## m-HfO2, pair made of C on the O site and the H interstitial, on O bonded to 4 Hf at 2.20 Å on average, magnetization 1 μB per cell at charge -2 and 0 μB per cell at charge -3
hybrid DFT (HSE06) results
remark: one charge is never the lowest (negative U); the pair isn't bound at some charges; such values missed their lab check
structural relaxation energy of the q = -2 state from the atomic positions of the q = -3 state: 0.96 eV
Huang–Rhys factor S for relaxation in charge state -2 from the geometry of charge state -3: 26
accepting-mode phonon energy ħΩ for charge state -2, along the -2/-3 configuration coordinate: 30 meV
structural relaxation energy of the q = -3 state from the atomic positions of the q = -2 state: 0.98 eV
Huang–Rhys factor S for relaxation in charge state -3 from the geometry of charge state -2: 26
accepting-mode phonon energy ħΩ for charge state -3, along the -2/-3 configuration coordinate: 31 meV

## cubic GaAs, pair made of a vacancy on the Ga sublattice and the H interstitial, charge state -1, total spin 1/2, point group approx. Cs
r2SCAN on HSE06 geometries results
remark: probably depends on the cell's size
total arsenic spin population: 0.85 electrons
total gallium spin population: 0.14 electrons
total hydrogen spin population: 0.01 electrons

## N substituting for O close to the interface between amorphous Al2O3 and bixbyite In2O3(001), 7.2 Å past interface 1 into the bixbyite In2O3
HISS results
remark: one site in one model; a metastable level in HSE06; the same calculation in HSE06 missed its lab check
ε(+2/+1) relative to the valence band maximum of bixbyite In2O3: 2.30 eV
ε(+1/0) relative to the valence band maximum of bixbyite In2O3: 1.84 eV

## phosphorus at the commensurate interface between Cu(111) and the Ta-terminated (0001) surface of trigonal Ta2N, solute on an Cu site 1.0 Å from the interface, one per 0.72 nm², 13:9 cell match, 13.9° rotation, Ta2N strain -1.2% and -1.2%
DFT (r2SCAN) results
remark: not checked against measurements; an idealized interface, with no sites tried inside the Ta2N
segregation energy relative to a substitutional site in bulk Cu (negative = favorable segregation): -0.53 eV